Simulation summary

Ti4VPd (C2/m), neutral Ti vacancy, site 4i at 0.34 0 0.67, Ti-rich / DFT (r2SCAN) (remark: ends as V on Ti's site beside a vacancy of V) / unrelaxed formation energy 2.75 eV / change of net moment 3.3 μB
Cu3(AsF6)F6 (Im-3m), (100) surface, ending in half a plane of F over F / DFT (r2SCAN) / outer atoms move out from slab middle (F) -0.11 Å
chalcopyrite ZnGeP₂, Ge vacancy defect (VGe) / hybrid DFT (HSE06) (remark: further charges may be stable) / transition level above valence band (-2/-4) 1.87 eV / transition level below conduction band (-2/-4) 0.01 eV
Ag2Ga2Te3S (C2), (001) surface, ending in Te over Ga, from the bulk band edges / hybrid DFT (HSE06) / electron affinity 4.22 eV